Calculated properties

aluminum vanadium oxide AlV2O4 (space group P4122, No. 91) by r2SCAN+U => altermagnetic (AM) stabilisation energy ΔE = min(E_non-AM) − min(EAM) -1.4 meV per magnetic atom
Cu2ZrGeO6 (space group P1, No. 1) by DFT (r2SCAN) => ρ 5.86 g/cc, energy relative to the most stable decomposition products 164 meV per atom, atomization energy per atom 5.27 eV atom⁻¹
strontium carbonate (space group P63/m, No. 176) by DD-RSH-CAM with spin-orbit coupling => calculated energy by which the lowest direct gap exceeds the band gap with the DD-RSH-CAM functional 0.12 eV
AuGeNbO5 (space group Cm, No. 8) by DFT (r2SCAN) => formation enthalpy -1.79 eV atom⁻¹
strontium zirconium vanadium nitride SrZr2VN5 (space group Pnma, No. 62) by r2SCAN+rVV10 => magnetic moment per atom 0.00 μB/atom
NiAs-type AlP (space group P63/mmc) by r2SCAN+rVV10 => modulus of rigidity 58 GPa, E 149 GPa
manganese molybdenum technetium fluoride Mn2MoTc2F15 (space group Cc, No. 9) by r2SCAN+U => ρ 4.11 g/cc, energy relative to the most stable decomposition products 37 meV per atom
yttrium aluminum sulfide YAl3S6 (space group I41/acd, No. 142) by r2SCAN+rVV10 => formation enthalpy -1.44 eV atom⁻¹